| Crystal | Case | Functional | Remark | log10 θ_mol,eq (fractional, non-reactive) at 250 °C |
|---|---|---|---|---|
| pristine (100) surface of TiN | tricarbonyl(trimethylenemethane)ruthenium adsorbed on a full inhibitor layer of methanesulfonic acid (bound by MeSO3H → CH3SO3* + ½ H2; 5.6 per nm²), A = 1.78 nm², P = 10 Pa | transition-state theory on optB88-vdW//r²SCAN+rVV10 | not checked against measurements; its electronic state is in doubt; with estimated vibrations | -9.5 |
| amorphous HfO2 film surface with an areal OH density of 6.7/nm² | (cyclopentadienyl)trimethoxohafnium adsorbed on a full inhibitor layer of (dimethylamino)trimethylsilane (bound by SiMe3(NMe2) + H* → SiC3H9* + C2H7N; 2.5 per nm²), A = 1.19 nm², P = 10 Pa | transition-state theory on ωB97M-V//r²SCAN+rVV10 | not checked against measurements; one patch of a glass that a learned potential made; with estimated vibrations | -5.5 |
| amorphous SiO2 film surface with an areal OH density of 4.1/nm² | HfCl4 adsorbed on a full inhibitor layer of phenol (bound by phenol + OH* → C6H5O* + H2O; 4.1 per nm²), less one molecule per cell,, A = 1.45 nm², P = 10 Pa | transition-state theory on optB88-vdW//r²SCAN+rVV10 | not checked against measurements; one patch of a glass that a learned potential made; the slab has a lower form; with estimated vibrations | -6.2 |
| pristine W(110) | H2O adsorbed on a full inhibitor layer of HCOOH (bound by HCOOH → CHO2* + ½ H2; 7.4 per nm²), A = 1.48 nm², P = 10 Pa | transition-state theory on r²SCAN+rVV10 | this method missed its lab check on layers' densities and losses | -5.8 |